DFT results

CCSD(T) with measured sublimation enthalpies and rev-vdW-DF2's formation energy of the solid predicts that the reaction 2 RuH2(PF3)4(g) + Si3H8(g) → Ru2Si3(s) + 8 PF3(g) + 6 H2(g) has a change in enthalpy on reaction, ΔH, at 298 K of 0.48 eV.
rev-vdW-DF2 gives the band of the O-H stretch of OH bonded to Ge and Hf (one mode per cell) at the reacting site after the step O-H* + HfCl4 → O-HfCl3* + HCl on OH/H-terminated Ge(100)-(2×1) (one of each per dimer, all OH on the same side of the dimer row) (simulation cell of 1.3 nm²) (remark: the product may have lower forms) a d_avg of the bonds involved in the stretching mode of 0.983 Å.
PBE0-D3(BJ)//ωB97X-D3(BJ) gives the formation of the SiClI2⁺/F⁻ ion pair in electron collisions with free SiFClI2 molecules (remark: not checked against measurements) a thermochemical threshold at 0 K of 10.27 eV.
LDA on r²SCAN geometries gives slip by 1/2[1-10] on (111) in AlSb (space group F-43m) (in the shuffle set, under 2% compressive biaxial strain in the plane) (remark: not checked against measurements) an unstable stacking fault energy γ_usf with relaxation only normal to the slip plane of 780 mJ/m².
CCSD(T)//PBE0-D3(BJ) predicts that the gas-phase reaction BiMe2(NHMe) → BiMe2 + NHMe (remark: not checked against measurements) has a bond-breaking enthalpy at 298 K of 207.7 kJ/mol.
r²SCAN+rVV10 gives the reaction GeH4(g) → GeH3* + H* (dissociative adsorption; GeH3 goes to the Si atom and H to the Ge atom) at two bonded surface atoms (bare Si and bare Ge) on otherwise H-saturated Si(110) (surface supercell of 1.25 nm²) (remark: not checked against measurements; one fragment hasn't reached its own site; other bonds change too) a reaction energy ΔE, separated reactants → product of -0.78 eV.
HSE06 on r²SCAN geometries gives an O atom (neighbours Zn at 1.94 Å (which has 5 O), Ga at 2.00 Å (5 O), Zn at 2.05 Å (4 O), In at 2.11 Å (6 O); 2.43 Å from the defect) at interstitial H (charge -1; as H on metal; nearest metals Zn at 1.7 Å, Ga at 1.9 Å, In at 3.0 Å, In at 3.3 Å and Zn at 3.4 Å) in a-InGaZnO4 (remark: such values missed their lab check; a learned potential made the glass; usually not the lowest form at this charge) a ¹⁷O QCC (C_Q) of -2.46 MHz and an EFG tensor asymmetry of 0.62.
optB88-vdW//rev-vdW-DF2 predicts that O loss from CH3NC(CH3)(O)NCH3* to give Me-amd* + O* on the Ru(10-15) facet (Me-amd: N,N'-dimethylacetamidinate) (remark: not checked against measurements) has a ΔrE for separately adsorbed species of -1.44 eV.
r2SCAN meta-GGA gives molybdenum-doped P6₃mc ZnO with 2.08% substitution on the zinc sublattice (8.8×10²⁰ dopant atoms/cm³) (neutral dopants in a periodic supercell, undoped r2SCAN lattice parameters, without SOC) (remark: not checked against measurements) a Mo share of the CB edge of 1.3 % and an energy of the minority-spin conduction band edge relative to the majority-spin edge of 0.021 eV.
PBEsol + transition-state theory with r²SCAN vibrations gives tetragonal Hf2Si (space group I4/mcm, no. 140) (Si-rich by 0.2 at.%) (remark: the same calculation in r2SCAN missed its lab check on diffusion in compounds; a lower path may exist) an Ea of Si net-transport diffusivity (not tracer) at 300 °C, ∥ c of 3.21 eV, a log10 D_Si (cm²/s) at 100 °C, ∥ c, net transport, not tracer of -45.9, a log10 D_Si (cm²/s) at 300 °C, ∥ c, net transport, not tracer of -30.8 and a log10 D_Si (cm²/s) at 400 °C, ∥ c, net transport, not tracer of -26.6.
rev-vdW-DF2 gives H loss from Ta(CH3O)3(NH)* to give Ta(CH3O)3N* and H* on the N-terminated (10-11) facet of epsilon-TaN a length of the breaking N-H bond in the transition state of 1.45 Å, a magnitude of the imaginary frequency at the transition state in the rigid-slab approximation of 1376 1/cm, a net Bader charge of the adsorbate at the transition state of -0.88 e and a zero-point energy contribution to the forward activation barrier of -0.16 eV.
RPBE+D4 gives Mg-doped Cu(111)/bilayer graphene coincidence interface (solute coverage of one atom per 0.66 nm², surface unit cells matched 12:13, relative rotation 16.1°, -1.5% and -1.5% strain on graphene) (remark: the same calculation in r2SCAN missed its lab check; an idealized interface, with no sites tried inside the graphene) a W_sep(with solute) − W_sep(clean) per solute atom (Rice-Wang, solute on the graphene fracture surface) of 1.52 eV.
HSE06 + Boltzmann transport with a constant relaxation time predicts that HfOs2 Laves phase (r2SCAN-optimized geometry) (remark: the same calculation in r2SCAN missed its lab check on Hall coefficients for a constant mean free path) has a low-field ordinary Hall constant at 295 K for a field applied along the a direction (positive if hole-like) of 3.42 ×10⁻¹⁰ m³/C, an ordinary weak-field Hall coefficient at 295 K with the field along the c axis (negative for electron-like carriers) of -7.47 ×10⁻¹⁰ m³/C and an ordinary RH at 295 K (low-field limit, directional average, negative if electron-like) of -0.211 ×10⁻¹⁰ m³/C.
B3LYP-D4/C-PCM predicts that the cleavage of the Si–O bond in the borosilicate glass model cluster Si(OH)3-OB(OH)2 by aqueous H3PO4 (associative attack at 1 molar etchant, with 3 more water molecules included explicitly) (remark: this method missed its lab check) has a free energy rise between the two structures that determine the ωB97M-V barrier (25 °C) of 58.2 kJ/mol.
rev-vdW-DF2 predicts that an adlayer of OH on Al/Co-terminated CoAl(110) (0.91 nm² cell) (remark: not checked against measurements; the surface itself rearranges) has a ΔEf per adsorbate at 17.6 nm^-2 vs. H2O(g) and H2(g), mean of -0.71 eV.
PBEsol ΔSCF on r²SCAN+rVV10 geometries gives a C atom (in C5MoO5; bonded to O and Mo; one of 3 alike) of reacted Mo(CO)6 (split into C5MoO5 (on W) and CO (on W)) on bare W(110) (coverage 0.88 per nm²) (remark: not checked against measurements; other products may be lower) a C 1s core-level shift (work function of the adsorbate-free surface added) with respect to C bound to O and Mo in gaseous molybdenum hexacarbonyl of -2.55 eV.